Simulation summary

Compound	Symmetry	System	Theory	Remark	Result
MgZn3Hg2S6	P1	-	HSE06	-	calculated lowest direct band-gap energy E_dir 2.362 eV; Voigt–Reuss–Hill shear modulus 25.32 GPa; aggregate Young's modulus Y (VRH) 67.38 GPa; VRH Poisson's ratio 0.331; vL (polycrystal) 4.444 km/s; transverse wave speed cT in a polycrystalline solid 2.235 km/s
Cs3KRb2Te6	Imm2	-	LDA	-	calculated lowest direct band-gap energy E_dir 1.042 eV
Al1 As2 In2 P1	#156	P = 6 GPa	HSE06	-	atomic volume 23.7 Å^3/atom
SrIr2In9	P6/mmm	+2.4% biaxial strain in the (11-20) plane	r²SCAN	-	atomic volume 25.2 Å^3/atom
Ag2 Ca1 I4	#12	-	r²SCAN	-	K0 15 GPa
LaLuAl2O6	P4/mmm	-	PBEsol	-	calculated lowest direct band-gap energy E_dir 3.611 eV
Cr1 P1 Ti1	#189	-	PBEsol+DMFT	-	highest long-lived on-site d-electron moment in the paramagnetic (PM) phase 0.255 μ_B; maximum equal-time d-shell moment 1.922 μ_B; m*/m_band 1.277
Ge1 Mn1 O2	#36	ε_biax = -1% in the (010) plane	r²SCAN+rVV10	-	calculated lowest direct band-gap energy E_dir 1.765 eV
B1 Pd2	#58	P = 4 GPa	BLYP	-	density of states N(E) averaged over approximately EF ± 0.4 eV 0.261 states/eV per atom
Ag1 Cs5 O2 Te1	#123	-	GAM	-	K0 15 GPa
Fe2 Mn3 Ni1 Pt2	#25	ε_biax = -1.5% in the (001) plane	PBEsol	-	maximum first-shell Pt–neighbour separation r_max 3.067 Å; strain along the (001) plane normal 2.503 %
Ga3 Ge1 Na4	#25	-	r²SCAN	-	ΔEf -0.08 eV atom⁻¹
IrRuO3	Pm-3m	-	MACE-MPA-0 (machine-learned potential)	-	ΔEf 0.38 eV atom⁻¹
HfZrTiVS8	P2/m	-	r²SCAN+rVV10	-	magnetic moment per atom 0.08 μB/atom
AuBGeS4	I-4	on the lattice of AgBGeS4	HSE06	-	calculated energy gap 2.10 eV
In1 Ru2 Y3	#123	-	PET-MAD-S 1.6 (machine-learned potential)	without LO-TO splitting	top zone-centre optical mode 216 cm-1
Al4 Ni1 Pt1 Ru2	#99	-	PET-OMat-S (machine-learned potential)	-	Voigt–Reuss–Hill shear modulus 88.83 GPa; aggregate Young's modulus Y (VRH) 229.0 GPa; elastic stiffness constant C11 261.5 GPa; elastic stiffness constant C12 151.2 GPa; elastic stiffness constant C13 121.8 GPa; elastic stiffness constant C33 317.7 GPa
Ag1 Al1 Se4 Zn2	#6	-	vdW-DF-C09	-	ΔEf -0.52 eV atom⁻¹
Ge1 O4 Sr2	#70	+0.8% strain applied along the [100] axis	r²SCAN	-	effective mass of electrons 0.40 m_e
Au1 Pd4	#166	-	PET-OMat-S (machine-learned potential)	without LO-TO splitting	top zone-centre optical mode 202 cm-1
C8H10P2	#14	P = 1 GPa	r²SCAN+D3(BJ)-ATM	-	atomic volume 10.0 Å^3/atom
Cr1 Mg1 Ru2 Zn1	#59	-	PET-OMat-S (machine-learned potential)	-	ΔEf -0.01 eV atom⁻¹
C8H8N2O2	#15	-	evGW0@PBEsol	-	calculated lowest direct band-gap energy E_dir 4.912 eV
F1 O1 Ti1	#92	-	PBEsol+SOC	-	density of states N(E) averaged over approximately EF ± 0.4 eV 0.620 states/eV per atom; max. atomic spin moment ms 0.888 μ_B; highest atom-resolved orbital moment mL in absolute value 0.020 μ_B
Cu4 Pd5	#139	-	HSE06	-	ΔEf -0.16 eV atom⁻¹
Ag1 Ca1 Sb1	#187	-	PET-MAD-S 1.6 (machine-learned potential)	-	minimum optical phonon frequency ω_min at the Γ point (imaginary modes negative) -27.21 cm-1
La2 Mg1 O6 Si1	#148	-	HSE06	-	calculated lowest direct band-gap energy E_dir 5.778 eV
Cs1 Cu1 F3	#127	-	PBEsol	doubtful	ΔEf -2.05 eV atom⁻¹
Br3 Co1 Cs1	#194	-	PBEsol	-	ΔEf -1.06 eV atom⁻¹
Ba3 Ca1 Co2 O8	#164	-	PBEsol	not the ground state	magnetic moment per atom 0.71 μB/atom
BaCu3O4	Cmmm	-2.25% uniaxial strain along [100]	PBEsol+DMFT	-	highest long-lived on-site d-electron moment in the paramagnetic (PM) phase 0.442 μ_B; maximum equal-time d-shell moment 0.903 μ_B; m*/m_band 3.017
Ba1 La1 O5 Ti2	#123	-	SevenNet-l3i5 (machine-learned potential)	without LO-TO splitting	top zone-centre optical mode 454 cm-1